Calculated properties

crystal; case; method; remark; result
amorphous SiO2 with one OH group to six Si (modelled as Si36O75H6); reaction Si-O + CH3OH → Si-OCH3 + H-O of one molecule with one Si-O bond, at one 1.63 Å bond picked for a low transition state, with the attacked Si bonded to 4 O, and the leaving O to 2 Si at an angle of 138° to the bond, with the molecule beside it, before it reacts; r²SCAN+rVV10; the glass is a bond-switching model; "Si–O distance for the scissile bond (attacked to departing atom) 1.64 Å; d(Si–O) between the attacked atom and the O from the molecule 5.03 Å; distance between the O of the molecule and the transferred H 0.97 Å; d(O_leaving–H_transferred) 5.59 Å"
a-Si4O5N2; reaction Si-O + HCl → Si-Cl + H-O of one molecule with one Si-O bond, at one 1.64 Å bond picked for a low transition state and for a low product, with the attacked Si bonded to 3 O and 1 N, and the leaving O to 2 Si at an angle of 94° to the bond, in the product; r²SCAN+rVV10; a learned potential made the glass; "Si–O distance for the scissile bond (attacked to departing atom) 2.63 Å; d(Si–Cl) between the attacked atom and the Cl from the molecule 2.08 Å; distance between the Cl of the molecule and the transferred H 2.79 Å; d(O_leaving–H_transferred) 0.97 Å"